## Cu(001) on Ca-terminated CaZrO3(010) (orthorhombic perovskite structure)
r²SCAN+rVV10 with HSE06 band edges results
barrier height ΦBn: 1.98 eV

## amorphous SiO2/largely crystalline HfO2 with a mixed oxide layer of 50% Po and 50% Ti
r²SCAN with HSE06's opening results
remark: a learned potential made the glass
calculated slab band gap: 3.773 eV

## tetragonal Nb5Se4(110) contact on tetragonal BaAl2Te4(100)
r²SCAN+rVV10 with HSE06 band edges results
remark: this method failed a lab check: a barrier's change between two metals on one substrate
barrier height ΦBn: 0.31 eV
barrier height ΦBp: 1.70 eV

## orthorhombic CuSe2(101)/tetragonal PrSF(001)
r²SCAN+rVV10 results
minimum distance across the interface d_min: 3.20 Å
interface dipole (ID): -0.22 eV

## TiN on α-Ga2O3(11-20)
r2SCAN results
interface energy: -1.17 J/m²

## cubic MgO(100) covered by cubic CaS(100)
r²SCAN+rVV10 with HSE06 band edges results
VBO (film − the substrate): 1.18 eV
CBO (film − the substrate): -2.11 eV

## cubic TmIn3(100)/rhombohedral ScBO3(10-14)
r²SCAN+rVV10 results
remark: this method failed a lab check: work of separation
work of separation W_sep: 1.23 J/m²

## Au(111) on ZrO2(001) (tetragonal zirconia structure)
r²SCAN+rVV10 with HSE06 band edges results
barrier height ΦBn: 1.47 eV
lab value: Au on ZrO2: Schottky barrier for electrons = 3.5 eV (ALD film on (100) Si, internal photoemission)

## orthorhombic Hf3AlN(001)/cubic MgS(100)
r²SCAN+rVV10 results
remark: this method failed a lab check: work of separation
work of separation W_sep: 1.07 J/m²

## Pnma GdAlO3(001) on P-3m1 BaMg2As2(10-11)
r²SCAN+rVV10 with HSE06 band edges results
remark: 4f levels left out
VBO (film − the substrate): -3.21 eV
CBO (film − the substrate): 2.05 eV

## HfN on BAs(110)
r²SCAN with HSE06 band edges results
remark: this method failed a lab check: a barrier's change between two contacts on one III–V crystal; this method failed a lab check: a barrier's change between two nitrides or other such compounds on Si or Ge
barrier height ΦBn: 1.39 eV
barrier height ΦBp: 0.37 eV

## a-Al2O3 with a WSi overlayer
r²SCAN with HSE06 band edges results
remark: a learned potential made the glass; doubtful
barrier height ΦBp: 4.198 eV

## RuAl(110) on Sn-terminated CaSnO3(010) (orthorhombic perovskite structure)
r²SCAN+rVV10 results
remark: the interface didn't stay intact
equilibrium interface separation deq: 1.03 Å

## LaPb3/Si(110) interface
r2SCAN results
interface energy: 0.79 J/m²

## cubic Ge(110) covered by cubic AlP(110), lattice match 3
HSE06 results
remark: this method missed its lab check
VBO (film − the substrate): -1.77 eV
CBO (film − the substrate): -0.22 eV

## CoGa3/AlN(0001) interface
r²SCAN with HSE06 band edges results
remark: this method failed its lab check
barrier height ΦBn: 2.85 eV
barrier height ΦBp: 2.76 eV

## trigonal Sb2Te(0001)/hexagonal WS2(0001)
r²SCAN+rVV10 results
remark: this method failed a lab check: work of separation
work of separation W_sep: 0.28 J/m²

## tetragonal NbP(103) contact on monoclinic La2Si2O7(100)
r²SCAN+rVV10 with HSE06 band edges results
remark: this method failed a lab check: a barrier's change between two metals on one substrate
barrier height ΦBn: 4.74 eV
barrier height ΦBp: 2.21 eV

## largely disordered Tc3Pb on amorphous Al2O3 with 4.5 O/nm² between them
r²SCAN with HSE06 band edges results
remark: a learned potential made the glass; doubtful
barrier height ΦBp: 3.444 eV

## interstitial O at the TiSi(010)/Si(110) interface, impurity sheet density 1.59×10¹⁴ cm⁻²
HSE06 results
remark: a nearly equal site gives another shift; an idealized interface; the same calculation in r2SCAN failed its lab check
Schottky barrier height for electrons: 0.51 eV
hole barrier height: 0.64 eV

## orthorhombic CuSe2(101)/hexagonal LaGa2(10-12)
r²SCAN+rVV10 results
work of separation W_sep: 2.63 J/m²
minimum distance across the interface d_min: 2.49 Å
Φ(film) − Φ(substrate): 2.51 eV

## P213 CoSi(110) on Pnma Ni2Si(001)
r²SCAN+rVV10 results
work of separation W_sep: 3.42 J/m²
minimum distance across the interface d_min: 2.19 Å
Φ(film) − Φ(substrate): 0.35 eV

## Pmc21 AlInN2(010) [wurtzite (10-10)] on R-3 NaBiO3(0001)
r²SCAN+rVV10 results
work of separation W_sep: 1.05 J/m²
minimum distance across the interface d_min: 2.11 Å
interface dipole (ID): 1.22 eV

## Au3Cu/GaAs(110) interface
r2SCAN results
interface energy: 0.70 J/m²